r²SCAN predicts that a (100)-oriented surface of EuAu2Hg in Cmcm has a surface energy σ of 0.63 J m⁻².